Simulation summary

an As dangling bond (backed by one Al, one Ga and one In) with added OH near the interface of Al2O3 on As-terminated In0.5Ga0.5As(001), 0.8 Å into the In0.5Ga0.5As from interface 2, the lower As-terminated (001) face of In0.5Ga0.5As against Al2O3 by TASK (remark: one site in one model; a lower structure may be missing; the passivant doesn't stay bonded at the defect; the defect moves or rebonds away from this site; the same calculation in HSE06 missed its lab check) => trap energy E_T − E_V for the -1/-2 transition, with respect to the In0.5Ga0.5As valence band 0.05 eV